Simulation summary

Compound; Space group; Case; Method; Remark; Result
TaCrAl10; P312; -; PET-OMat-S (machine-learned potential); without LO-TO splitting; highest optical phonon frequency at Γ 382 cm^-1
CaZrC4; No. 2; -; SevenNet-0 (machine-learned potential); -; V/N 13 Å³/atom
MgSnS2; No. 129; 2 GPa; rVV10; -; theoretical minimum direct band gap 1.165 eV
LiCuS; F-43m; at 4 GPa; GGA-PBEsol; doubtful; εs 10
ZrSnGeSi3N8; No. 160; +1.2% [0001] uniaxial strain; LDA; -; theoretical minimum direct band gap 0.870 eV
WMoN; No. 74; [100]–[001] shear strain: +4.5%; LDA; -; theoretical VBM–CBM gap 0.0 eV
Cd3MgS4; No. 65; -; PET-OMat-S (machine-learned potential); -; V/N 20 Å³/atom
HfZr3O8; No. 121; +1.5% [001] uniaxial strain; GGA-PBE; doubtful; directionally averaged hole effective mass (harmonic mean) 1.314 m0